formula & case & functional & remark & Hf 4f7/2 core ionization energy (relative to the vacuum level of the surface with no adsorbate, calibrated using one experimental peak) [eV] \\
\hline
HfO$_{2}$(001) (monoclinic, fluorinated, bridging F: 7.6 nm⁻²) & surface Hf atom (bonded to 4 O and 2 F, and to F of the adsorbate; 1.0 Å below the adsorbate-free surface's top heavy atom) beside intact adsorbed BF3, adsorbate coverage of 0.95 per nm² & r²SCAN ΔSCF on r²SCAN+rVV10 geometries & its lab check passed, but had no case like this; one of several forms of this termination; the surface is metastable, as it has a lower form; its calibration, in a metal, may not carry over; less sure for a transition metal in a compound & 22.86 \\